When WRu2Ir in P4/mmm is calculated with r2SCAN, from the Fermi surface, the mean plasma frequency is 6.22 eV. We ran r2SCAN, from the Fermi surface on Ru4Si3 in Pnma and found that its mean plasma frequency is 2.70 eV. When WIr2 in Pnma is calculated with r2SCAN, from the Fermi surface, the mean plasma frequency is 2.85 eV. When HfFeAl in Cmcm is calculated with r2SCAN, from the Fermi surface, the mean plasma frequency is 2.01 eV. We ran r2SCAN, from the Fermi surface on B2 ruthenium monoaluminide in Pm-3m and found that its mean plasma frequency is 8.03 eV. When Fe3Al13 in R3c is calculated with r2SCAN, from the Fermi surface, the mean plasma frequency is 1.94 eV. We ran r2SCAN, from the Fermi surface on Ce2Ir3Al9 in Cmcm and found that its mean plasma frequency is 1.90 eV. We ran r2SCAN, from the Fermi surface on TaRu3 in Pm-3m and found that its mean plasma frequency is 7.90 eV. We ran r2SCAN, from the Fermi surface on RhAl in P213 and found that its mean plasma frequency is 1.36 eV. When NiRu2Al3 in P-3m1 is calculated with r2SCAN, from the Fermi surface, the mean plasma frequency is 5.16 eV. When B2 ScIr in Pm-3m is calculated with r2SCAN, from the Fermi surface, the mean plasma frequency is 3.57 eV. When ScHf3Ni12 in Im-3m is calculated with r2SCAN, from the Fermi surface, the mean plasma frequency is 3.15 eV.